DFT results

When Y3AlO6 (R-3) (at 9 GPa) is calculated with PET-MAD-S 1.6 (machine-learned potential), the volume is 12.4 Å³ per atom.

We ran vdW-DF2 on AlCu$_5$ intermetallic (P2/m) and found that its volume is 13.5 Å³ per atom.

When YMn₂Sn₂ (I4/mmm) is calculated with GGA-PBEsol (remark: not the ground state), the volume is 19.8 Å³ per atom.

When SeTe$_2$ (R3m) (under biaxial strain of -2.4% in the (0001) plane) is calculated with HSE06+D3, the volume is 29.7 Å³ per atom.